{"compound": "one Ru atom on suspended single-layer 1H-TaS₂ with one O substituting for S on the upper side", "method": "RPBE on rev-vdW-DF2 geometries", "remark": "not checked against measurements; a trap on the path costs more to leave; from below, a trap on the path costs more to leave", "barrier to pass through the sheet from where it lands (from above) [eV]": 1.96, "barrier to pass through the sheet from where it lands (from below) [eV]": 2.58}
{"compound": "amorphous In-Ga-Zn-O (In:Ga:Zn = 1:2:1)", "system": "O atom (bonded to 1 In and 2 Ga at 1.85 to 2.11 Å), melt-quench model no. 2, without defects", "method": "HSE06 on r2SCAN geometries", "remark": "such values missed their lab check; a learned potential made the glass", "quadrupole coupling C_Q of ¹⁷O [MHz]": 6.16}
{"compound": "CoCl₂ (10-14) surface", "system": "reaction Co* + 2 Cl* + C2H6(g) → Co vacancy + CoCl(C2H5)(g) + HCl(g) at a top Co atom (originally bonded to 5 Cl), in-plane supercell area: 1.49 nm2", "method": "ωB97M-V//r2SCAN+rVV10", "remark": "r2SCAN+rVV10 missed its lab check on which materials etch; another spin state is close in energy", "overall reaction energy per atom removed [eV]": 5.13}
{"compound": "clean (110) facet of Mo", "system": "Mo(CO)6 adsorbed on a full inhibitor layer of ethanol (bound by EtOH → C2H5O* + ½ H2; 5.9 per nm²), 1.54 nm² periodic slab model", "method": "rev-vdW-DF2//r2SCAN+rVV10", "remark": "not checked against measurements", "molecular adsorption energy (negative if bound) [eV]": -0.37}
{"compound": "gas-phase dissociative ionization e⁻ + Ta(O)H(OiPr)2 → TaO(OiPr)2 + H⁺ + 2 e⁻", "method": "ωB97M-V//ωB97X-D3(BJ)", "remark": "not checked against measurements", "thermochemical threshold energy at 0 K [eV]": 16.96}
{"compound": "silicon", "system": "cobalt-germanium pair (Coᵢ–Ge_Si), charge +1, spin 1, about C2v symmetry, nucleus: Si with 3 Si at 2.35 to 2.39 Å, 1 Ge at 2.43 Å and 1 Co at 2.44 Å, 2.44 Å from the atom with the most spin, mean of 2 alike", "method": "HSE06", "remark": "the isotropic part lacks core polarization", "principal ²⁹Si hyperfine value (smallest in size) [MHz]": -4.27, "principal ²⁹Si hyperfine value (middle in size) [MHz]": -7.07, "principal ²⁹Si hyperfine value (largest in size) [MHz]": -7.30}
{"compound": "H₂S/β-Si₃N₄(10-10) adsorption system with site densities of 4.5 per nm² for NH₂ and 4.5 per nm² for NH", "system": "intact molecule, surface coverage 0.76 nm^-2", "method": "CCSD(T)-corrected RPA+rSE//r2SCAN+rVV10", "remark": "not checked against measurements", "adsorption energy (negative if bound) [eV]": -0.37}
{"compound": "hydroxylated (0001) surface of α-Al₂O₃ at a bridging OH coverage of 15.3 nm⁻²", "system": "band of the Al-O stretch of OH bonded to two Al (one mode per cell) at the reacting site after the step O-H* + MoF6 → O-MoF5* + HF, slab model with a cell area of 1.4 nm²", "method": "r2SCAN+rVV10", "remark": "the product may have lower forms", "mean length of the stretching bonds [Å]": 1.800, "Cartesian force constant between the bond's two atoms (along the bond) [eV/Å²]": 12.0}
{"compound": "gas-phase reaction Re(CO)4 → Re(CO)3 + CO", "method": "a collision-limit estimate on PBE0-D3(BJ)", "remark": "not checked against measurements", "log10 of an upper bound on the high-pressure rate constant in s⁻¹ (200 °C)": -5.6, "log10 of an upper bound on the high-pressure rate constant in s⁻¹ (300 °C)": -1.4, "log10 of an upper bound on the high-pressure rate constant in s⁻¹ (400 °C)": 1.5}
{"compound": "isolated neutral La–Os atom pair", "system": "lowest unrestricted SCF solution located", "method": "scalar-relativistic r2SCAN", "expectation value of S² (0.4 Å apart)": 0.76, "expectation value of S² (0.45 Å apart)": 3.76, "expectation value of S² (0.5 Å apart)": 3.76, "expectation value of S² (0.6 Å apart)": 3.76, "expectation value of S² (0.7 Å apart)": 3.77, "expectation value of S² (0.8 Å apart)": 3.76}
{"compound": "uncovered Mo(110) compared with OH/NH-terminated β-Si₃N₄(0001) (6.0 and 6.0 per nm² respectively)", "system": "initial uptake of MoOF4 with no inhibitor, precursor partial pressure 10 Pa", "method": "transition-state theory on optB88-vdW//r2SCAN+rVV10 (no better than guessing on published processes)", "remark": "r2SCAN+rVV10 missed its lab check on sticking probabilities; first steps on ideal surfaces, not a film's selectivity; the slab has a lower form; this approach missed its lab check on selectivity; uptake on Mo(110) may be too high; uptake on hydroxylated Si3N4 is rough", "log10 of the uptake rate on Mo(110) over that on hydroxylated Si3N4 (250 °C)": 4.7, "log10 of the uptake rate on Mo(110) over that on hydroxylated Si3N4 (400 °C)": 4.4, "log10 of the uptake rate on Mo(110) over that on hydroxylated Si3N4 (550 °C)": 4.3}
{"compound": "Ag solute at the (11-21)[1-100] symmetrical tilt grain boundary in hcp Ru", "system": "1 solute atom per 0.84 nm²", "method": "r²SCAN", "remark": "not checked against measurements; the host has moments that may be an artifact", "free-surface segregation energy from a substitutional site in bulk Ru (negative if bound) (solute left where the cleavage finds it) [eV]": -2.46}
{"compound": "unsupported 3-cation-layer ZrO₂ (101) slab cleaved from the tetragonal P42/nmc phase", "system": "indexed to lattice parameters 3.6, 3.6 and 5.2 Å, clean slab with relaxed in-plane lattice vectors, areas of the bulk-truncated slab", "method": "PBEsol on r2SCAN+rVV10 geometries", "remark": "not checked against measurements; the film left that phase as it relaxed, and what it became depends on the search", "excess energy per surface area (mean of both faces, relative to the crystal) [J/m²]": 0.922, "energy relative to the bulk monoclinic (P21/c) phase [meV per cation]": 514.6, "magnitude of the difference between its faces' vacuum levels [eV]": 0.00}
{"compound": "wurtzite ZnO with Mg on 25% of the cation sites, with the dopants filling whole columns along c", "system": "stress-free, Zn36Mg12O48 cell, uniform polarization reversal through the layered hexagonal structure", "method": "r2SCAN+rVV10", "spontaneous polarization (half the charge switched along c) [μC/cm²]": 83.4, "mean travel of the anions relative to the cations [Å]": 1.219, "effective charge of an anion over its travel [e]": -2.00}
{"compound": "IrF* → Ir* + F* on O-precovered Ir(111) (7.8 O/nm²)", "system": "periodic surface cell of 1.03 square nanometres", "method": "rev-vdW-DF2", "remark": "the barrier may be too high, as the path starts above the reactants' lowest state", "Ir-F distance in the transition state (breaking bond) [Å]": 2.92, "magnitude of the transition state's imaginary frequency (rigid slab) [cm-1]": 11, "net Bader charge on the adsorbate in the transition state [e]": 0.34, "zero-point correction to the forward barrier [eV]": -0.02}
{"compound": "a-InGaZnO₄ (cooling rate 270 K/ps)", "system": "Ga atom (with a share of the trapped electrons; neighbours O at 1.84, 1.88 and 1.97 Å; nearest metal Zn at 2.52 Å; 1.47 Å from the defect) at an O vacancy (charge 0; the missing O was bonded to 1 Ga and 2 Zn; nearest metals Ga at 1.5 Å, Zn at 1.7 Å, Zn at 1.9 Å, Ga at 2.7 Å and Ga at 2.7 Å)", "method": "LAK on r2SCAN geometries", "remark": "such values missed their lab check; a learned potential made the glass; includes a lasting rearrangement of the glass; the sign means little, as η is near 1", "quadrupole coupling C_Q of ⁷¹Ga [MHz]": -16.7, "field-gradient asymmetry η": 0.84}